AlCrVO7 [No. 2] by r2SCAN meta-GGA -> mass density 3.16 g/cm^3, formation energy ΔE_cp relative to the most competing phases -25 meV/atom, cohesive energy per atom 5.57 eV atom⁻¹
CaRhP [No. 109] by r2SCAN meta-GGA -> mass density 5.06 g/cm^3, cohesive energy per atom 4.76 eV atom⁻¹, density of states at the Fermi level 0.493 per eV per atom
TlVO3 [No. 57] by r2SCAN+rVV10 -> enthalpy of formation -2.12 eV atom⁻¹
YCoSi2 [No. 63] by DFT (PBEsol) -> mass density 5.44 g/cm^3, density of states at the Fermi level 0.31 per eV per atom
Pb2OsBr6 [Fm-3m] by HSE06 hybrid DFT -> computed band gap E_g 0.24 eV
WSeBr4 [No. 2] by r2SCAN+rVV10 -> mass density 5.38 g/cm^3, formation energy ΔE_cp relative to the most competing phases 14 meV/atom, cohesive energy per atom 3.35 eV atom⁻¹
Y6NiAl2 [Immm] by DFT (PBE) -> enthalpy of formation -0.31 eV atom⁻¹
Cr2MnP [I-42m] by DFT (PBE) -> maximum local magnetic moment 1.39 Bohr magnetons, μ_0M 0.00 T, abs(P(E_F)) 0.0 %, energy by which FM order is favored over the best competing order 0.0 meV per magnetic atom